Computed values

| crystal | symmetry | case | functional | remark | result | lab value |
|---|---|---|---|---|---|---|
| Cr2CF2 | #186 | - | r²SCAN+rVV10 | - | maximum on-site magnetic moment 2.45 μB; magnetization 0.00 T | - |
| Na7Fe2O2Cl9 | Immm | - | r²SCAN+U+rVV10 | - | magnetic moment 0.00 μ_B/atom | - |
| ScMgPd | P-62m | - | PBE | - | volumetric mass density 4.99 g/cm^3; formation energy ΔEcp relative to the most competing phases 7 meV atom⁻¹; cohesive energy Ec 3.72 eV atom⁻¹; D(EF) 0.98 per eV per atom | - |
| LaCoO3 | Pnma | - | r2SCAN | - | maximum on-site magnetic moment 2.80 μB; magnetization 0.41 T; energy advantage of parallel spin alignment over the best alternative arrangement 21 meV per magnetic atom | LaCoO3 (phase not stated): saturation moment per atom = 0.12 μB (10 K, tensile-strained epitaxial film on LSAT(110), magnetization curve) |
| zavaritskite (BiOF) | - | - | PBE | - | magnetic moment 0.00 μ_B/atom | - |
| BeTiO3 | #70 | - | r2SCAN | - | magnetic moment 0.00 μ_B/atom | - |
| Ce2Ni21B6 | #225 | - | r2SCAN | - | volumetric mass density 8.80 g/cm^3; formation energy ΔEcp relative to the most competing phases 11 meV atom⁻¹; cohesive energy Ec 5.24 eV atom⁻¹; D(EF) 0.75 per eV per atom | - |
| Th5C3H4 | Immm | - | r2SCAN | - | V/N 16.4 Å³ per atom | - |
| Ga2(BO3)F3 | R32 | - | DD-r²SCANH with spin-orbit coupling | - | calculated bandgap energy 9.00 eV | - |
| Li2BaAs2 | #71 | - | HSEsol | - | magnetic moment 0.00 μ_B/atom | - |
| Mn7O8 | #225 | - | r²SCAN+U | - | calculated minimum direct energy gap 1.39 eV | - |
| P2O2F4 | #1 | - | r²SCAN+D4 | - | volumetric mass density 2.36 g/cm^3; formation energy ΔEcp relative to the most competing phases 46 meV atom⁻¹ | - |
| La2NiO4 | #139 | - | r²SCAN+U+rVV10 | - | maximum on-site magnetic moment 1.59 μB; magnetization 0.00 T; energy advantage of parallel spin alignment over the best alternative arrangement -144 meV per magnetic atom | La2NiO4 (phase not stated): ordered moment = 1.68 μB (for Ni, neutron diffraction) |
| LaNi9Si2 | #141 | - | r2SCAN | - | V/N 12.3 Å³ per atom | - |
| KErS2 | #166 | - | HSE06, on r²SCAN+rVV10's cells | 4f levels left out | HSE06 band gap change under 1% in-plane tensile strain 77 meV | - |
| KNiF2 | #123 | start: HSE06 | DFT (HSE06) | - | Eg (HSE06 starting point for G₀W₀) 2.48 eV | - |